Computed values

## amorphous AlN, interstitial Cu, mean over sites
HSE06 results
remark: this method failed its lab check in oxides; a learned potential made the glass
(2+/+) double donor level above the valence band: 0.44 eV
(2+/+) double donor level below the conduction band: 3.08 eV
(+/0) donor level above the valence band: 2.96 eV
(+/0) donor level below the conduction band: 0.56 eV
(0/-) acceptor level above the valence band: 2.79 eV
(0/-) acceptor level below the conduction band: 0.73 eV